According to GGA-PBEsol, Al$_{2}$LiRh (110) (space group Fm$\bar{3}$m) (film 12.7 angstroms in thickness) has a N(E) within ~0.2 eV of E$_{F}$ of 0.389 states/eV per atom.
According to revPBE+D3(BJ), Al$_{2}$Ga (space group C2/m) has a N(E) within ~0.2 eV of E$_{F}$ of 0.394 states/eV per atom.
According to GGA-PBE, a film with its surfaces parallel to the (101) planes of Si$_{2}$W (≈9 Å thick, Si → As substitution at the outermost Si sites) has a N(E) within ~0.2 eV of E$_{F}$ of 0.291 states/eV per atom.
According to GGA-PBEsol, the (11-20) surface of GeSnC2 (space group R3m) (5.1 Å film) has a N(E) within ~0.2 eV of E$_{F}$ of 0.272 states/eV per atom.
According to revPBE, Al$_{4}$Ni (001) (space group I4/m) (film 3.9 angstroms in thickness) (remark: doubtful) has a N(E) within ~0.2 eV of E$_{F}$ of 0.734 states/eV per atom.
At the GGA-PBEsol level, a (001) film of CrB (about 9 Å thick, with Nb for the outermost Cr) shows a N(E) within ~0.2 eV of E$_{F}$ of 0.688 states/eV per atom.
According to GGA-PBEsol, ThCr2Si2-type As$_{2}$BaPd$_{2}$ (100) (film 4.4 angstroms in thickness) has a N(E) within ~0.2 eV of E$_{F}$ of 0.491 states/eV per atom.
At the GGA-PBEsol level, rock-salt CNb (001) (space group Fm$\bar{3}$m) (film 17.9 angstroms in thickness) shows a N(E) within ~0.2 eV of E$_{F}$ of 0.392 states/eV per atom.
At the GGA-PBE level, CHfN$_{2}$Zr$_{2}$ (010) (space group Imm2) (film 9.1 angstroms in thickness) shows a N(E) within ~0.2 eV of E$_{F}$ of 0.217 states/eV per atom.
At the GGA-PBE level, GeW (001) (space group P2$_{1}$3) (film 7.5 angstroms in thickness) shows a N(E) within ~0.2 eV of E$_{F}$ of 0.534 states/eV per atom.
At the LDA (VWN) level, CoFe (100) (space group Cmmm) (film 6.9 angstroms in thickness) shows a N(E) within ~0.2 eV of E$_{F}$ of 1.147 states/eV per atom, a degree of spin polarisation around E$_{F}$ of -71.56 % and a largest on-site spin moment of 2.857 Bohr magnetons.
According to GGA-PBE, the (010) surface of MnWSi2 (space group Amm2) (9.0 Å film) (remark: doubtful) has a N(E) within ~0.2 eV of E$_{F}$ of 1.013 states/eV per atom.
According to GGA-PBE, a film with its surfaces parallel to the (001) planes of HfSi (≈8 Å thick, Hf → Pd substitution at the outermost Hf sites) has a N(E) within ~0.2 eV of E$_{F}$ of 0.645 states/eV per atom.
At the GGA-PBE level, Au$_{3}$Zn (space group Pm$\bar{3}$m) shows a N(E) within ~0.2 eV of E$_{F}$ of 0.315 states/eV per atom and a ⟨v$_{F}$⟩ of 9.894 10⁵ m/s.
According to r2SCAN meta-GGA, AuPd (space group R$\bar{3}$m) (remark: doubtful) has a N(E) within ~0.2 eV of E$_{F}$ of 0.566 states/eV per atom.
According to LDA+SOC, AuCu3-type In$_{3}$Sc (111) (space group Pm$\bar{3}$m) (film 5.1 angstroms in thickness) (remark: doubtful) has a N(E) within ~0.2 eV of E$_{F}$ of 0.986 states/eV per atom.
At the GGA-PBEsol level, CdI2-type PdTe$_{2}$ (11$\bar{2}$0) (film 6.1 angstroms in thickness) shows a N(E) within ~0.2 eV of E$_{F}$ of 0.388 states/eV per atom.
According to r2SCAN meta-GGA, FePd (11$\bar{2}$0) (space group R$\bar{3}$m) (film 9.5 angstroms in thickness) has a N(E) within ~0.2 eV of E$_{F}$ of 0.737 states/eV per atom, a degree of spin polarisation around E$_{F}$ of -62.62 % and a largest on-site spin moment of 3.218 Bohr magnetons.
According to GGA-PBEsol, the (11-20) surface of Ag (space group R-3m) (4.3 Å film) has a N(E) within ~0.2 eV of E$_{F}$ of 0.314 states/eV per atom.
According to DFT-LDA, fcc Pd (110) (film 4.1 angstroms in thickness) has a N(E) within ~0.2 eV of E$_{F}$ of 2.746 states/eV per atom.
According to GGA-PBEsol, MoSi$_{4}$W (110) (space group P4/mmm) (film 9.0 angstroms in thickness) has a N(E) within ~0.2 eV of E$_{F}$ of 0.452 states/eV per atom.
According to GGA-PBE, LiNiOS (11$\bar{2}$0) (space group R3m) (film 9.1 angstroms in thickness) has a N(E) within ~0.2 eV of E$_{F}$ of 0.473 states/eV per atom.
At the LDA (VWN)+SOC level, Ag$_{3}$Hg (111) (space group Pm$\bar{3}$m) (film 7.1 angstroms in thickness) shows a N(E) within ~0.2 eV of E$_{F}$ of 0.285 states/eV per atom.
According to GGA-PBEsol, the (010) surface of PtNiGe2 (space group Pmc21) (11.9 Å film) has a N(E) within ~0.2 eV of E$_{F}$ of 0.541 states/eV per atom.
According to rev-vdW-DF2, the (010) surface of HfTaNbC3 (space group Imm2) (6.7 Å film) has a N(E) within ~0.2 eV of E$_{F}$ of 0.218 states/eV per atom.
According to GGA-PBE, the (110) surface of MoReS2Te2 (space group Imm2) (15.3 Å film) has a N(E) within ~0.2 eV of E$_{F}$ of 0.324 states/eV per atom.
According to vdW-DF-cx, FeNi$_{2}$Pt (space group Pmmm) has a N(E) within ~0.2 eV of E$_{F}$ of 1.036 states/eV per atom, a ⟨v$_{F}$⟩ of 2.746 10⁵ m/s, a degree of spin polarisation around E$_{F}$ of -51.82 % and a largest on-site spin moment of 2.808 Bohr magnetons.
At the GGA-PBE level, TaW (100) (space group Cmmm) (film 9.6 angstroms in thickness) shows a N(E) within ~0.2 eV of E$_{F}$ of 1.167 states/eV per atom.
At the rev-vdW-DF2 level, an ultrathin sheet of GeSb$_{2}$Zn (space group P$\bar{4}$m2) (number of layers: 3) shows a N(E) within ~0.2 eV of E$_{F}$ of 0.358 states/eV per atom.
According to GGA-PBEsol, an ultrathin sheet of CIY (space group C2/m) (number of layers: 2) has a N(E) within ~0.2 eV of E$_{F}$ of 0.275 states/eV per atom.
According to PBE+D4, Li$_{2}$Zn (11$\bar{2}$0) (space group R3m) (film 8.5 angstroms in thickness) has a N(E) within ~0.2 eV of E$_{F}$ of 0.464 states/eV per atom.
According to WC, the (110) surface of Ru2CoCu (space group Pmmm) (8.4 Å film) (remark: doubtful) has a N(E) within ~0.2 eV of E$_{F}$ of 1.488 states/eV per atom.